Computed values

Task: estimate the DFT-HSE06 result for a vacant Si site near the SiO2/Si(001) interface (structural model 3) (4.9 Å into the Si from interface 1, at a site bonded to 4 Si) (remark: one site in one model; a nearby site is lower; a lower state of another sort isn't counted; this method missed its lab check; includes rebonding).
Answer: vertical level above valence band of Si (charge -1 to -2) 1.33 eV, relaxation energy after the vertical transition (charge -1 to -2) 0.51 eV, vertical level above valence band of Si (charge -2 to -1) 0.82 eV, relaxation energy after the vertical transition (charge -2 to -1) -0.01 eV and mass-weighted displacement ΔQ between the charge states (-1/-2) 6.1 amu^½ Å

Task: estimate the DFT-HSE06 result for V_O near an interface of HfO2/SiO2/Si(001) (0.8 Å into the a-SiO2 layer from interface 3, its second interface with HfO2, bonded to 2 Hf and 1 Si) (remark: one site in one model; a metastable level; not converged with the cell's size; this method missed its lab check; includes rebonding).
Answer: vertical level above valence band of Si (charge +2 to +1) 1.71 eV, relaxation energy after the vertical transition (charge +2 to +1) 1.20 eV and mass-weighted displacement ΔQ between the charge states (+2/+1) 6.1 amu^½ Å